r2SCAN run on Sr2AlS3 (space group P21) finished: volume = 26 Å³ per atom
r2SCAN run on tetragonal Sc-Ti-Al compound Sc2TiAl (space group I4/mmm) finished: formation energy = -0.2 eV per atom